Calculated properties

Calculations on NaInW2O8 (P2, monoclinic) with vdW-DF (remark: doubtful: it includes the strain energy of another functional's geometry) yield an energy difference ΔE with respect to the P2/c arrangement having 0% dissimilar-atom pairs of 10.28 meV/atom.